First-principles data

With LAK on r²SCAN geometries, we obtain for a Ga atom (bonded to 4 O at 1.78 to 1.89 Å) in amorphous InGaZnO4 (cooled at 270 K/ps) (defect-free, quenched sample 7) (remark: such values missed their lab check; a learned potential made the glass) a NQCC C_Q for Ga-71 of -19.5 MHz.